hexagonal BeO (0001)B with an orthorhombic Si<sub>2</sub>N<sub>2</sub>O (110) overlayer, lattice match 3; r2SCAN+rVV10; work of separation W<sub>sep</sub>: 2.12 J/m2; minimum distance across the interface d<sub>min</sub>: 1.55 angstrom; dipole-induced potential shift at the interface: 2.94 eV